First-principles data

crystal & space group & system & functional & remark & electric dipole moment of one repeat length of step (positive for work function change ΔΦ < 0) [D] \\
\hline
Ni & Fm-3m & {100}-microfaceted close-packed step (A step) on the (111) surface, no reconstruction, monolayer-high, from the (112) vicinal surface with 5.7 Å wide terraces & LDA on rescaled PBEsol geometries & such dipoles came out smaller than the few measured ones & 0.121 \\